1. ZnThB2O6 (space group #118): r2SCAN epitaxial strain on germanium (001) at the optimal symmetry-conserving lattice match 1.4 %